Calculated properties

Al3 Cu2 Y1 in P6/mmm, hexagonal by hybrid DFT (HSE06) -> elastic stiffness coefficient c33 207.3 GPa, elastic stiffness coefficient c44 85.42 GPa, VRH Poisson's ratio 0.199, polycrystalline longitudinal sound velocity 6.401 km s⁻¹, transverse elastic wave velocity in the polycrystal 3.925 km s⁻¹, elastic-constant Debye temperature T_D 505.1 K
Ba3 La3 O9 Y1 in R3, rhombohedral by DFT (PBEsol) -> elastic stiffness coefficient c33 172.9 GPa, elastic stiffness coefficient c44 25.92 GPa, frequency of the highest optical mode at Γ in the computed cell 606.4 cm^-1, energy relative to the composition-weighted average of Ba3Y4O9 and Ba3La4O9 in their R3 forms 15.53 meV per atom, VRH Poisson's ratio 0.348, polycrystalline longitudinal sound velocity 4.930 km s⁻¹
Ga2 N2 Ta1 Ti3 in P3m1, trigonal by hybrid DFT (HSE06) -> elastic stiffness coefficient c33 330.9 GPa, elastic stiffness coefficient c44 134.9 GPa, VRH Poisson's ratio 0.242, polycrystalline longitudinal sound velocity 6.652 km s⁻¹, transverse elastic wave velocity in the polycrystal 3.881 km s⁻¹, elastic-constant Debye temperature T_D 545.1 K
Cu2 Ga3 La1 in P6/mmm, hexagonal by AM05 -> elastic stiffness coefficient c33 199.9 GPa, elastic stiffness coefficient c44 75.37 GPa, VRH Poisson's ratio 0.274, polycrystalline longitudinal sound velocity 4.790 km s⁻¹, transverse elastic wave velocity in the polycrystal 2.673 km s⁻¹, elastic-constant Debye temperature T_D 345.7 K
LaAgN in P4/nmm by HISS -> elastic stiffness coefficient c33 143.6 GPa, elastic stiffness coefficient c44 47.59 GPa, VRH Poisson's ratio 0.257, polycrystalline longitudinal sound velocity 4.617 km s⁻¹, transverse elastic wave velocity in the polycrystal 2.642 km s⁻¹, elastic-constant Debye temperature T_D 328.7 K
As2 Ba1 Cu1 Mg1 in I-4m2, tetragonal by DFT (PBEsol) -> elastic stiffness coefficient c33 58.03 GPa, elastic stiffness coefficient c44 33.12 GPa, intraband plasma frequency ω_p (isotropic average) 3.424 eV, bare in-plane plasma frequency ω_p,ab 3.180 eV, c-axis Drude plasma frequency 3.867 eV, orientation-averaged ρλ product 21.24 10⁻¹⁶ Ω m²
Ge2 La1 Pd1 Zn1 in I-4m2, tetragonal by BEEF-vdW -> elastic stiffness coefficient c33 139.5 GPa, elastic stiffness coefficient c44 44.71 GPa, VRH Poisson's ratio 0.288, polycrystalline longitudinal sound velocity 4.323 km s⁻¹, transverse elastic wave velocity in the polycrystal 2.359 km s⁻¹, elastic-constant Debye temperature T_D 288.4 K
Cd4SSe2Te in P4mm by DFT (r2SCAN) -> elastic stiffness coefficient c33 50.09 GPa, elastic stiffness coefficient c44 24.55 GPa, VRH Poisson's ratio 0.315, polycrystalline longitudinal sound velocity 3.571 km s⁻¹, transverse elastic wave velocity in the polycrystal 1.857 km s⁻¹, elastic-constant Debye temperature T_D 214.7 K
Ta2VCo3 in R-3m by DFT (PBEsol) -> elastic stiffness coefficient c33 450.5 GPa, elastic stiffness coefficient c44 101.2 GPa, frequency of the highest optical mode at Γ in the computed cell 343.7 cm^-1, VRH Poisson's ratio 0.289, polycrystalline longitudinal sound velocity 5.800 km s⁻¹, transverse elastic wave velocity in the polycrystal 3.158 km s⁻¹
Pb2 Si1 in I-4m2, tetragonal by DFT (PBEsol) -> elastic stiffness coefficient c33 50.60 GPa, elastic stiffness coefficient c44 16.76 GPa, VRH Poisson's ratio 0.354, polycrystalline longitudinal sound velocity 2.770 km s⁻¹, transverse elastic wave velocity in the polycrystal 1.316 km s⁻¹, elastic-constant Debye temperature T_D 137.0 K
C3 Ti2 V2 in I4/mmm, tetragonal by DFT (PBEsol) -> elastic stiffness coefficient c33 507.2 GPa, elastic stiffness coefficient c44 123.2 GPa, VRH Poisson's ratio 0.257, polycrystalline longitudinal sound velocity 9.124 km s⁻¹, transverse elastic wave velocity in the polycrystal 5.220 km s⁻¹, elastic-constant Debye temperature T_D 790.0 K
Pd7 Zn1 in I4/mmm, tetragonal by DFT (PBEsol) -> elastic stiffness coefficient c33 236.9 GPa, elastic stiffness coefficient c44 84.18 GPa, VRH Poisson's ratio 0.369, polycrystalline longitudinal sound velocity 4.804 km s⁻¹, transverse elastic wave velocity in the polycrystal 2.190 km s⁻¹, elastic-constant Debye temperature T_D 302.4 K